Within r²SCAN+rVV10, monoclinic Nb4 Sb2 Ta1 Te2 (#8) is found to have a volume of 22 A^3/atom. tetragonal As1 Cd1 Li1 (#129) was studied in DFT (r2SCAN), where its volume equals 21 A^3/atom.